{"formula": "LaCN₂Cl", "sg": "P2₁/m, monoclinic", "case": "-1.2% biaxial strain parallel to (001)", "xc": "DFT-PBEsol", "remark": "without LO-TO splitting", "ω_max(Γ) [cm⁻¹]": 2083}
{"formula": "Ca₃ZrTi₂O₉", "sg": "P3̄m1, trigonal", "xc": "SevenNet-l3i5 (machine-learned potential)", "remark": "without LO-TO splitting", "ω_max(Γ) [cm⁻¹]": 890}
{"formula": "ZnSnSe", "sg": "P3m1, trigonal", "xc": "PET-MAD-S 1.6 (machine-learned potential)", "remark": "without LO-TO splitting", "ω_max(Γ) [cm⁻¹]": 155}
{"formula": "Mo₃Rh", "sg": "Pm3̄n, cubic", "xc": "PET-OMAD-S (machine-learned potential)", "remark": "without LO-TO splitting", "ω_max(Γ) [cm⁻¹]": 254}
{"formula": "VNi₅As", "sg": "P4/mmm, tetragonal", "xc": "DFT-r2SCAN", "remark": "without LO-TO splitting", "ω_max(Γ) [cm⁻¹]": 299}
{"formula": "SiH₈", "sg": "I4̄m2, tetragonal", "case": "P = 1 GPa", "xc": "vdW-DF-C09", "remark": "without LO-TO splitting", "ω_max(Γ) [cm⁻¹]": 4086}
{"formula": "AuPd₄", "sg": "I4/mmm, tetragonal", "xc": "DFT-PBEsol", "remark": "without LO-TO splitting", "ω_max(Γ) [cm⁻¹]": 216}
{"formula": "C₄H₁₂Cl₂CoN₂₀", "sg": "P4nc, tetragonal", "xc": "PET-OMat-S (machine-learned potential)", "remark": "without LO-TO splitting", "ω_max(Γ) [cm⁻¹]": 3511}